Simulation summary

r2SCAN gives the Hf adatom on the Al-terminated (001) surface of tetragonal Al$_{3}$Hf (Strukturbericht D0_22) (top atoms shifted to the lowest form found in the cut's own cell) (remark: this method missed its lab check on pure metals' adatoms; its lowest form is Hf on Al's site plus Al adatom; uses lower magnetic states in which it wasn't relaxed) a migration barrier of 2.46 eV, a sum of formation and migration energies for diffusion, stoichiometric composition at 300 °C of 3.19 eV and a saddle-point energy relative to the unreconstructed defect of 1.10 eV.

HSE06 gives the Sb–vacancy pair moving on the Si sublattice in 4H-silicon carbide (#186) (path: the lowest for long-range travel, charge -2) (remark: not checked against measurements) a migration barrier of 2.77 eV.

PBEsol gives Ru divacancy in Ru (P63/mmc) (remark: the same calculation in r2SCAN missed its lab check on diffusion in compounds, but not in pure metals) an E$_{m}$ in the basal plane of 1.29 eV, a basal-plane diffusion activation energy Q, E$_{f}$ + E$_{m}$ of 7.21 eV, a migration barrier along c of 1.29 eV and a Q∥c, sum of defect formation energy and migration barrier of 7.21 eV.

RPBE gives diffusion of the interstitial O along the Σ3 (111)[1-10] symmetric tilt grain boundary in CsCl-type RhAl (remark: not checked against measurements) a migration energy along [1$\bar{1}$0] of 0.38 eV, a migration energy along [11$\bar{2}$] of 0.38 eV, a minimum migration barrier over directions, relative to the bulk value of 0.01 eV and a migration barrier in the easiest direction minus the bulk's, plus the segregation energy of -1.13 eV.